Calculated properties

Within r2SCAN, AgAl4 (Immm) is found to have an Ag-4d N(EF) per eV per Ag atom of 0.075 and an Al-3p N(EF) per eV per Al atom of 0.25. NbV3Cr4 (P4/mmm) was studied in r2SCAN, where its small-sphere absorption in water over the 400–700 nm range equals 7.0 μm²/μm³ and its small-sphere absorption in water over the 700–1350 nm range equals 6.4 μm²/μm³. VSbO4 (I41md) was studied in HSE06, where its calculated smallest direct gap equals 2.31 eV and its calculated band gap in the presence of spin-orbit coupling equals 1.69 eV. Within r2SCAN, Ba3Zn3In8 (Immm) is found to have a Drude plasma frequency of 3.18 eV, a √⟨v_F²⟩ of 6.17 ×10⁵ m/s, a ρ0 × λ of 31.8 ×10⁻¹⁶ Ω m², a plasma frequency along the direction where it is lowest of 3.08 eV, a maximum plasma energy ħω_p of 3.35 eV and a ρ0λ along the best axis of 27.3 ×10⁻¹⁶ Ω m².